Computed values

[r²SCAN, with HSE06's ε∞] LaZr9O20 (space group P1): static dielectric constant κ = 26.1
[HSEsol] GaAlSb2 (space group P-4m2, no. 115): static dielectric constant κ = 12.9
[HSEsol] Zn4TeS3 (space group Pmn21): static dielectric constant κ = 8.8
[r²SCANh] CaHgSi2P4 (space group I-4, no. 82): static dielectric constant κ = 17.0
[r²SCAN, with HSE06's ε∞] Mg3MnTe4 (space group I-42m, no. 121): static dielectric constant κ = 7.5
[r²SCAN, with HSE06's ε∞] KV3O7 (space group C2/m, no. 12): static dielectric constant κ = 11.3
[r²SCAN+rVV10] rubidium trisulfide (Rb2S3) (space group Cmc21, no. 36): static dielectric constant κ = 6.3
[r²SCAN0] scheelite yttrium lithium fluoride: static dielectric constant κ = 7.3